Computed values

We ran r2SCAN+rVV10 on zinc blende AlN with In on 4.17% of the cation sites and Y on 4.17% of the cation sites (stress-free, one quasi-random Al44In2Y2N48 cell) and found that its mean Bader charge of Al is 2.49 e, its mean Bader charge of Y is 1.96 e, its mean Bader charge of In is 1.51 e and its mean Bader charge of N is -2.43 e.
When Pca2₁ ZrO2 with 6.25% Al on cation sites and 3.12% Cl on anion sites (zero stress, one Zr30Al2O62Cl2 special quasirandom structure (SQS)) is calculated with r2SCAN+rVV10, the mean Bader charge of Al is 2.58 e, the mean Bader charge of Zr is 2.69 e, the mean Bader charge of O is -1.36 e and the mean Bader charge of Cl is -0.77 e.
When non-polar orthorhombic (Pbcn) HfO2 with Al on 6.25% of the cation sites and Ta on 6.25% of the cation sites (clamped to the polar phase's (001) plane at 0% biaxial strain, in its own lowest orientation, one quasi-random Hf28Al2Ta2O64 cell) is calculated with r2SCAN+rVV10, the mean Bader charge of Al is 2.60 e, the mean Bader charge of Hf is 2.74 e, the mean Bader charge of Ta is 3.05 e and the mean Bader charge of O is -1.38 e.